DFT-PBEsol run on ordered PbSi1.5Ge2.5 (I-4m2), phosphorus incorporated on the germanium sublattice (P_Ge) (site 1 of 3), 4% P finished: a-axis lattice constant = 4.095 angstrom, c-axis lattice parameter = 29.61 angstrom, doped-site bond distance d_avg, averaged over the 4 nearest neighbours = 2.520 angstrom, lattice volume change on a per-atom basis = -0.269 %
r2SCAN+D3(BJ) run on CdI2-type HfTe2, lutetium incorporated on the hafnium sublattice (Lu_Hf), 11.1% Lu finished: a-axis lattice constant = 3.990 angstrom, c-axis lattice parameter = 6.712 angstrom, doped-site bond distance d_avg, averaged over the 6 nearest neighbours = 2.965 angstrom, lattice volume change on a per-atom basis = 0.455 %
DFT (r2SCAN) run on Be3MgO4 (I-42m) finished: a-axis lattice constant = 4.032 angstrom, c-axis lattice parameter = 7.801 angstrom
DFT-PBE run on TiPtSi (F-43m) finished: a-axis lattice constant = 5.897 angstrom, D_calc = 8.781 g/cc, mean nearest-neighbour distance = 2.553 angstrom, mean interatomic distance between platinum and its 8 nearest neighbouring atoms = 2.553 angstrom
DFT-PBE run on Pt2Si3 (P63/mmc), Fe substituting for Pt, 1 in 12 finished: a-axis lattice constant = 3.905 angstrom, c-axis lattice parameter = 12.08 angstrom, doped-site bond distance d_avg, averaged over the 8 nearest neighbours = 2.373 angstrom, lattice volume change on a per-atom basis = -1.961 %
DFT-PBE run on CoPtPdNi (Pmmm) finished: a-axis lattice constant = 3.636 angstrom, length of lattice vector b = 3.819 angstrom, c-axis lattice parameter = 3.858 angstrom
DFT-PBEsol run on Mg4AlSb (R-3m), silver incorporated on the magnesium sublattice (Ag_Mg) (10-fold site), 1 in 16 finished: a-axis lattice constant = 4.647 angstrom, c-axis lattice parameter = 23.83 angstrom, doped-site bond distance d_avg, averaged over the 10 nearest neighbours = 3.095 angstrom, lattice volume change on a per-atom basis = -0.960 %
DFT-PBEsol run on In2GaP3 (I-4m2), cadmium incorporated on the gallium sublattice (Cd_Ga), under -1% of biaxial strain in the (001) plane (on the ordered crystal's own axes), 1 in 5 finished: a-axis lattice constant = 4.005 angstrom, c-axis lattice parameter = 17.54 angstrom, doped-site bond distance d_avg, averaged over the 4 nearest neighbours = 2.530 angstrom, lattice volume change on a per-atom basis = 0.559 %
DFT-PBEsol run on fluorite-type Al2Cu finished: a-axis lattice constant = 5.729 angstrom, D_calc = 4.150 g/cc, mean nearest-neighbour distance = 2.481 angstrom, smallest interatomic separation = 2.481 angstrom; vs measured: Al2Cu (I4/mcm): density 4.35 g/cm³
DFT (LDA) run on HfTaPtSe6, sulfur incorporated on the selenium sublattice (S_Se) (next to 1 Hf and 2 Ta) in a sheet, 1 in 18 finished: a-axis lattice constant = 3.584 angstrom, length of lattice vector b = 18.19 angstrom, distance between the outermost atomic planes = 3.330 angstrom, doped-site bond distance d_avg, averaged over the 3 nearest neighbours = 2.448 angstrom, change in the in-plane area per atom = -0.258 %
DFT-PBEsol run on alpha-Si3N4 (P31c) finished: a-axis lattice constant = 7.795 angstrom, c-axis lattice parameter = 5.650 angstrom; vs measured: a = 7.748, c = 5.618 Å (α, 298 K)
DFT-PBEsol run on MnPtNi6 (Fm-3m) finished: a-axis lattice constant = 7.126 angstrom